MnVP in P4/nmm, #129, (110) in-plane biaxial strain of +3% by DFT (PBE) (remark: doubtful) -> density of states N(E) averaged over approximately E_F ± 0.2 eV 0.820 states/eV per atom, DOS spin polarization near E_F -27.19 %, maximum local spin moment 1.650 μB, ΔE vs. the undeformed cell 29.25 meV atom⁻¹, mean in-plane stress σ_∥ (positive = tensile) 12.09 GPa
AlCo4Si in P-6m2, #187 by LDA (VWN) -> density of states N(E) averaged over approximately E_F ± 0.2 eV 1.425 states/eV per atom, maximum local spin moment 0.000 μB
Al2Ni in P-3m1, #164 by DFT (PBEsol) -> density of states N(E) averaged over approximately E_F ± 0.2 eV 0.416 states/eV per atom
ReScCaSrO6 in F-43m, #216 by LAK -> density of states N(E) averaged over approximately E_F ± 0.2 eV 0.473 states/eV per atom, maximum local spin moment 0.000 μB
FeS in P63/mmc by DFT (PBE) -> density of states N(E) averaged over approximately E_F ± 0.2 eV 1.051 states/eV per atom, ⟨v_F⟩ 2.530 10⁵ m/s
MnCoCSe in Pmn21, #31, in the CoMnCTe lattice by optB86b-vdW -> density of states N(E) averaged over approximately E_F ± 0.2 eV 0.570 states/eV per atom, DOS spin polarization near E_F -1.71 %, maximum local spin moment 2.567 μB
Zn3Pt2 in P63/mmc, #194, in the Pt2Sn3 lattice by DFT-LDA (remark: doubtful) -> density of states N(E) averaged over approximately E_F ± 0.2 eV 0.392 states/eV per atom
SbVTe4 in P-6m2, #187 by PBE+D3(BJ) -> density of states N(E) averaged over approximately E_F ± 0.2 eV 0.521 states/eV per atom, DOS spin polarization near E_F -26.82 %, maximum local spin moment 0.874 μB
AuMn in Pm-3m, #221 by DFT-LDA (remark: not the ground state) -> density of states N(E) averaged over approximately E_F ± 0.2 eV 0.745 states/eV per atom, ⟨v_F⟩ 5.294 10⁵ m/s, DOS spin polarization near E_F -54.51 %, maximum local spin moment 3.733 μB [experimental value: AuMn (body-centred tetragonal, c/a < 1, P4/mmm): ordered moment = 4.2 μB (for Mn)]
TiTaSi2 in Cmmm, #65, in the HfTiSi2 lattice by DFT-LDA (remark: doubtful) -> density of states N(E) averaged over approximately E_F ± 0.2 eV 0.603 states/eV per atom
CrP in P63/mmc, #194, NiAs-type starting geometry by r2SCAN meta-GGA -> density of states N(E) averaged over approximately E_F ± 0.2 eV 0.550 states/eV per atom, ⟨v_F⟩ 3.752 10⁵ m/s, G_Hill 154.1 GPa, E_Hill 369.5 GPa, E − E(Pnma) 22.17 meV atom⁻¹
SnCuCe in P63mc, #186 by DFT (PBEsol) (remark: doubtful) -> density of states N(E) averaged over approximately E_F ± 0.2 eV 2.063 states/eV per atom